Simulation summary

| Crystal | Space group | System | Method | Remark | Principal ⁶⁹Ga hyperfine value (smallest in size) [MHz] | Principal ⁶⁹Ga hyperfine value (middle in size) [MHz] | Principal ⁶⁹Ga hyperfine value (largest in size) [MHz] |
|---|---|---|---|---|---|---|---|
| theta-aluminum oxide | - | complex formed by fluorine at the oxygen position and gallium at the aluminum position, charge 0, spin 1/2, on the Al site with 4 O at a mean 1.77 Å and the O site with 3 Al at a mean 1.83 Å, about Cs symmetry, nucleus: Ga with 3 O at 1.87 to 1.89 Å, part of the defect and with the most spin | HSE06 | this charge is never the stable one; the isotropic part lacks core polarization | 5267 | 5269 | 5472 |
| 4H-silicon carbide | P6_3mc, no. 186 | complex formed by gallium at the silicon position and sulfur at the carbon position, 4H polytype, charge 0, spin 1/2, on the hexagonal site of C and the hexagonal site of Si, about C1 symmetry, nucleus: Ga with 3 C at 1.94 to 1.95 Å and 1 S at 2.28 Å, part of the defect, 3.63 Å from the atom with the most spin | HSE06 | may not be the lowest state of this charge; the cell is far too small for this state; sensitive to the k-mesh; rough, as it's sensitive to the k-mesh; the isotropic part lacks core polarization | 3.85 | 4.39 | 4.44 |
| zinc-blende gallium arsenide | - | complex formed by boron at the gallium position and an arsenic monovacancy, charge 0, spin 1/2, about Cs symmetry, nucleus: Ga with 3 As at 2.50 to 2.62 Å and 1 Ga at 2.86 Å, 4.15 Å from the atom with the most spin, mean of 2 alike | HSE06 | this charge is never the stable one; rough, as it's sensitive to the k-mesh; the isotropic part lacks core polarization | 52.8 | 54.4 | 57.9 |
| zinc-blende gallium phosphide | - | manganese at the gallium position, charge 0, spin 2, about C3v symmetry, nucleus: Ga with 4 P at 2.36 to 2.37 Å, 3.86 Å from the atom with the most spin, mean of 3 alike | HSE06 | the isotropic part lacks core polarization | 20.2 | 20.4 | 22.4 |